According to r²SCAN, the (110) surface plane of Heusler Ni2TiAl (remark: on (110), next to Ni and Ti) has an adsorption energy ΔE_ads of NH3 dissociated into neighboring fragments, calculated with r2SCAN of -1.84 eV.
According to r²SCAN, NiP (space group Pbca) has a G of 79 GPa and a Young's modulus of 204 GPa.